Calculated properties

- elementary step SiH2I2* → SiHI2* + H* on the Co/Si-terminated CoSi(100) surface precovered by 3.2 Me-amd nm⁻², 1.56 nm² cell, Me-amd: N,N'-dimethylacetamidinate: harmonic transition-state theory on optB88-vdW//rev-vdW-DF2 (remark: the same calculation in rev-vdW-DF2 missed its lab check on clean surfaces' barriers; the layer has a lower arrangement that the search missed; the barrier may be too low, as DFT didn't follow the whole path; any barrier to entering the layer is left out) log10 γ (reaction probability per gas-phase collision with the surface, no blocking by the layer, 300 °C) -4.7
- the reaction Co(tmeda)Cl2* → Co(CH3N(CH3)CH2CHN(CH3)CH3)Cl2* + H* on Si-terminated CoSi2(111) precovered with 5.4 CH3 per nm², 1.49 nm² cell, tmeda: tetramethylethylenediamine: harmonic transition-state theory on rev-vdW-DF2 (remark: this method missed its lab check on clean surfaces' barriers; the surface itself rearranges; any barrier to entering the layer is left out; only an estimate, as no saddle converged; may be too fast, as any rise to the separated fragments isn't counted) log10 γ (reaction probability per gas-phase collision with the surface, no blocking by the layer, 300 °C) 0.0
- the reaction SiCl4* → SiCl3* + Cl* on Si-terminated tetragonal WSi2(112) precovered with 8.0 Cl per nm², 1.24 nm² cell: harmonic transition-state theory on optB88-vdW//rev-vdW-DF2 (remark: the same calculation in rev-vdW-DF2 missed its lab check on clean surfaces' barriers; the layer has a lower arrangement that the search missed; the barrier may be too high, as the path starts above the reactants' lowest state; the surface itself rearranges; the layer rearranges into a higher form than its reference, and a lower one may exist; may include a further rebuilding of the surface; may be too fast, as any rise to the separated fragments isn't counted) log10 γ (reaction probability per gas-phase collision with the surface, no blocking by the layer, 300 °C) -27.0
- the reaction SiHCl3* → SiCl3* + H* on Si-terminated Mo3Si(110) precovered with 14.8 F per nm², 1.35 nm² cell: harmonic transition-state theory on r2SCAN+rVV10//rev-vdW-DF2 (remark: the same calculation in rev-vdW-DF2 missed its lab check on clean surfaces' barriers; the layer has a lower arrangement that the search missed; the surface itself rearranges; counts from the reactant's rearranged layer; the top may be too high, as its layer is in a higher form than the reactant's; may include a further rebuilding of the surface; the barrier may be too low, as DFT didn't follow the whole path) log10 γ (reaction probability per gas-phase collision with the surface, no blocking by the layer, 300 °C) -11.7
- dissociation of adsorbed CH3OH into adsorbed CH3O and H on CH2CHCH2-precovered Ru(0001) (2.9 CH2CHCH2 per nm²), lateral cell area: 1.02 nm²: harmonic transition-state theory on optB88-vdW//rev-vdW-DF2 (remark: the same calculation in rev-vdW-DF2 missed its lab check on clean surfaces' barriers; any barrier to entering the layer is left out) log10 γ (reaction probability per gas-phase collision with the surface, no blocking by the layer, 300 °C) -2.3
- reaction ScCp3* → ScCp2* + (Cp)* on Al/Sc-terminated Al3Sc(111) precovered with 2.5 CH3CH(CH2)CH3 per nm², lateral cell area: 2.03 nm²: harmonic transition-state theory on optB88-vdW//rev-vdW-DF2 (remark: the same calculation in rev-vdW-DF2 missed its lab check on clean surfaces' barriers; the barrier may be too high, as the path starts above the reactants' lowest state; any barrier to entering the layer is left out; only an estimate, as no saddle converged; may be too fast, as any rise to the separated fragments isn't counted) log10 γ (reaction probability per gas-phase collision with the surface, no blocking by the layer, 300 °C) 0.0
- conversion of adsorbed 1,3-cyclohexadiene into cyclo[CH2CHCHCHCHCH]* and H* on Mo(110) precovered with 10.7 O/nm², 1.12 nm² cell, chd: 1,3-cyclohexadiene: harmonic transition-state theory on optB88-vdW//rev-vdW-DF2 (remark: the same calculation in rev-vdW-DF2 missed its lab check on clean surfaces' barriers; the layer has a lower arrangement that the search missed; the layer rearranges into a higher form than its reference, and a lower one may exist; any barrier to entering the layer is left out; may be too fast, as any rise to the separated fragments isn't counted) log10 γ (reaction probability per gas-phase collision with the surface, no blocking by the layer, 300 °C) 0.0
- formation of Al(CH3)2* and H* from AlH(CH3)2* on the Al/Co-terminated CoAl(110) slab with CH3 preadsorbed at a surface density of 6.6 nm⁻², lateral cell area: 0.91 nm²: harmonic transition-state theory on r2SCAN+rVV10//rev-vdW-DF2 (remark: the same calculation in rev-vdW-DF2 missed its lab check on clean surfaces' barriers; the slab's lower magnetic state isn't used) log10 γ (reaction probability per gas-phase collision with the surface, no blocking by the layer, 300 °C) 0.0
- SiH3N(CH3)2* dissociation to N(CH3)2* and SiH3* on the Si-terminated TaSi2(10-12) surface at a precoverage of 7.9 Br nm⁻², lateral cell area: 1.53 nm²: harmonic transition-state theory on r2SCAN+rVV10//rev-vdW-DF2 (remark: the same calculation in rev-vdW-DF2 missed its lab check on clean surfaces' barriers; the layer has a lower arrangement that the search missed; the saddle has no imaginary mode on a rigid slab; the surface itself rearranges; the layer rearranges into a higher form than its reference, and a lower one may exist; may include a further rebuilding of the surface; a lower path, on which other bonds change too, may exist; may be too fast, as any rise to the separated fragments isn't counted) log10 γ (reaction probability per gas-phase collision with the surface, no blocking by the layer, 300 °C) -36.0
- reaction HI* → H* + I* on Rh(111) precovered with 1.9 acac per nm², 1.57 nm² cell, acac: acetylacetonate: harmonic transition-state theory on optB88-vdW//rev-vdW-DF2 (remark: the same calculation in rev-vdW-DF2 missed its lab check on clean surfaces' barriers; any barrier to entering the layer is left out; the saddle is mainly another motion than the bond's breaking) log10 γ (reaction probability per gas-phase collision with the surface, no blocking by the layer, 300 °C) 0.0
- splitting of surface-bound N2H4 into surface-bound NH2NH and H on the iridium (211) surface already carrying 1.6 cyclopentadienyl ligands per square nanometer, lateral cell area: 1.82 nm²: harmonic transition-state theory on RPBE//rev-vdW-DF2 (remark: any barrier to entering the layer is left out) log10 γ (reaction probability per gas-phase collision with the surface, no blocking by the layer, 300 °C) -2.9
- surface reaction RuCl4* → RuCl3* + Cl* on the (110) face of CsCl-type RuSi with mixed Ru–Si termination and 4.1 preadsorbed N(CH3)2 per nm², lateral cell area: 0.97 nm²: harmonic transition-state theory on RPBE//rev-vdW-DF2 (remark: the saddle has no imaginary mode on a rigid slab; the surface itself rearranges; the layer rearranges into a higher form than its reference, and a lower one may exist; any barrier to entering the layer is left out; may be too fast, as any rise to the separated fragments isn't counted) log10 γ (reaction probability per gas-phase collision with the surface, no blocking by the layer, 300 °C) -21.4
- SiH3Cl* → SiH3* + Cl* step on NbSi2(10-12) with Si termination and 9.1 Cl per nm² preadsorbed, lateral cell area: 1.53 nm²: harmonic transition-state theory on RPBE//rev-vdW-DF2 (remark: the layer has a lower arrangement that the search missed; the barrier may be too high, as the path starts above the reactants' lowest state; the surface itself rearranges; counts from the reactant's rearranged layer; the top may be too high, as its layer is in a higher form than the reactant's; the search may have missed a lower arrangement of the layer; may include a further rebuilding of the surface) log10 γ (reaction probability per gas-phase collision with the surface, no blocking by the layer, 300 °C) -34.3
- reaction Al(CH3)2Cl* → Al(CH3)Cl* + CH3* on Al-terminated γ-TiAl(110) precovered with 8.8 CH3 per nm², lateral cell area: 1.37 nm²: harmonic transition-state theory on RPBE//rev-vdW-DF2 (remark: the layer has a lower arrangement that the search missed; the barrier may be too high, as the path starts above the reactants' lowest state; the saddle has no imaginary mode on a rigid slab; the surface itself rearranges; counts from the reactant's rearranged layer; the top may be too high, as its layer is in a higher form than the reactant's; the search may have missed a lower arrangement of the layer; may include a further rebuilding of the surface; the layer is metastable; any barrier to entering the layer is left out; DFT didn't follow the whole path; may be too fast, as any rise to the separated fragments isn't counted) log10 γ (reaction probability per gas-phase collision with the surface, no blocking by the layer, 300 °C) -25.0
- formation of NiCl* and Cl* from NiCl2* on the Al/Ni-terminated NiAl(110) slab with CH3 preadsorbed at a surface density of 7.5 nm⁻², lateral cell area: 0.94 nm²: harmonic transition-state theory on r2SCAN+rVV10//rev-vdW-DF2 (remark: the same calculation in rev-vdW-DF2 missed its lab check on clean surfaces' barriers; the layer has a lower arrangement that the search missed; the saddle has no imaginary mode on a rigid slab; the layer rearranges into a higher form than its reference, and a lower one may exist; the barrier may be too low, as DFT didn't follow the whole path) log10 γ (reaction probability per gas-phase collision with the surface, no blocking by the layer, 300 °C) 0.0
- the reaction AlI3* → AlI2* + I* on Al-terminated Al3Ti(110) precovered with 10.0 Cl per nm², 1.4 nm² cell: harmonic transition-state theory on optB88-vdW//rev-vdW-DF2 (remark: the same calculation in rev-vdW-DF2 missed its lab check on clean surfaces' barriers; the layer has a lower arrangement that the search missed; the surface itself rearranges; may include a further rebuilding of the surface; may be too fast, as any rise to the separated fragments isn't counted) log10 γ (reaction probability per gas-phase collision with the surface, no blocking by the layer, 300 °C) -7.5
- NiCl2* → NiCl* + Cl* step on NiSi2(111) with Si termination and 8.7 Cl per nm² preadsorbed, lateral cell area: 1.15 nm²: harmonic transition-state theory on rev-vdW-DF2 (remark: this method missed its lab check on clean surfaces' barriers; the saddle has no imaginary mode on a rigid slab; the surface itself rearranges; any barrier to entering the layer is left out) log10 γ (reaction probability per gas-phase collision with the surface, no blocking by the layer, 300 °C) -2.3
- the reaction Ni(CH2CHCH2)2* → Ni(CH2CHCH2)(CH2CHCH)* + H* on Ni-terminated δ-Ni2Si(100) (axes b < a < c) precovered with 4.8 I per nm², 1.05 nm² cell: harmonic transition-state theory on rev-vdW-DF2 (remark: this method missed its lab check on clean surfaces' barriers; may be too fast, as any rise to the separated fragments isn't counted) log10 γ (reaction probability per gas-phase collision with the surface, no blocking by the layer, 300 °C) -3.8
- reaction PtCl2(CO)2* → PtCl2(CO)* + CO* on Si-terminated PtSi(011) (axes b < a < c) precovered with 2.5 H per nm², lateral cell area: 1.58 nm²: harmonic transition-state theory on optB88-vdW//rev-vdW-DF2 (remark: the same calculation in rev-vdW-DF2 missed its lab check on clean surfaces' barriers; a lower path, on which other bonds change too, may exist; any barrier to entering the layer is left out; may be too fast, as any rise to the separated fragments isn't counted) log10 γ (reaction probability per gas-phase collision with the surface, no blocking by the layer, 300 °C) 0.0
- reaction Ru(EtCp)2* → Ru(EtCp)* + (EtCp)* on Al-terminated RuAl(100) precovered with 1.9 CH3CH(CH2)CH3 per nm², lateral cell area: 1.61 nm²: harmonic transition-state theory on RPBE//rev-vdW-DF2 (remark: the path may rise further; only an estimate, as no saddle converged; may be too fast, as any rise to the separated fragments isn't counted) log10 γ (reaction probability per gas-phase collision with the surface, no blocking by the layer, 300 °C) -40.0
- surface reaction AlI3* → AlI2* + I* on aluminum-terminated Al3Ta(110) precovered with 3.6 N(CH3)2/nm², lateral cell area: 1.4 nm²: harmonic transition-state theory on rev-vdW-DF2 (remark: this method missed its lab check on clean surfaces' barriers; the layer rearranges into a higher form than its reference, and a lower one may exist; no saddle, and the path may rise further; may be too fast, as any rise to the separated fragments isn't counted) log10 γ (reaction probability per gas-phase collision with the surface, no blocking by the layer, 300 °C) -0.7
- reaction MoH2Cp2* → MoHCp2* + H* on Si-terminated tetragonal MoSi2(112) precovered with 4.8 I per nm², lateral cell area: 1.65 nm²: harmonic transition-state theory on optB88-vdW//rev-vdW-DF2 (remark: the same calculation in rev-vdW-DF2 missed its lab check on clean surfaces' barriers; the surface itself rearranges; the layer rearranges into a higher form than its reference, and a lower one may exist; any barrier to entering the layer is left out; may be too fast, as any rise to the separated fragments isn't counted) log10 γ (reaction probability per gas-phase collision with the surface, no blocking by the layer, 300 °C) -2.5